Simulation summary

Within HISS, a Si dangling bond (backed by three N) with added O near the interface of SiO2 on Si3N4 (2.0 Å from interface 1 on the amorphous Si₃N₄ side) (remark: one site in one model; shallow levels aren't counted; a lower structure may be missing; the defect moves or rebonds away from this site) is found to have a stable charge state at the VBM of amorphous Si₃N₄ of 0.00 e and a defect charge state with the Fermi level at the conduction band edge of amorphous Si₃N₄ of -1 e.